{"compound": "SiTeS", "space_group": "P3221", "method": "r2SCAN with the gap of HSE06, with independent particles", "imaginary part of the film's refractive index at 193 nm": 1.27, "film n at 193 nm": 2.10}
{"compound": "orthorhombic Ir2GaGe", "space_group": "Pmn2_1, orthorhombic", "method": "r2SCAN+rVV10, with independent particles", "imaginary part of the film's refractive index at 193 nm": 2.10, "film n at 193 nm": 2.27, "thickness for OD 3 at 193 nm [nm]": 50}
{"compound": "Ag3PS4", "space_group": "Cm", "method": "r2SCAN+rVV10 with the gap of HSE06, with independent particles", "imaginary part of the film's refractive index at 193 nm": 1.49, "film n at 193 nm": 2.22}
{"compound": "SrOs2B2", "space_group": "Fddd", "method": "r2SCAN, with independent particles", "imaginary part of the film's refractive index at 193 nm": 1.72, "film n at 193 nm": 1.96, "thickness for OD 3 at 193 nm [nm]": 61}